DFT results

- molybdenum disulfide (MoS2), S primary knock-on atom (PKA), 2H polytype, bonded to 3 Mo, 150-atom supercell at 0 K, r2SCAN+rVV10 lattice, recoil along [0.7 0.3 -1 0.48], 31° off a bond direction, passing 0.8 Å from the S atom 4.4 Å ahead: r2SCAN molecular dynamics (remark: not checked against measurements; from the kinematics of one head-on collision with a free atom) minimum H ion energy to give the threshold recoil (for any lasting damage) 415 eV, minimum He ion energy to give the threshold recoil (for any lasting damage) 124 eV, minimum B ion energy to give the threshold recoil (for any lasting damage) 65.1 eV, minimum F ion energy to give the threshold recoil (for any lasting damage) 52.5 eV, minimum Ar ion energy to give the threshold recoil (for any lasting damage) 49.7 eV, minimum As ion energy to give the threshold recoil (for any lasting damage) 58.5 eV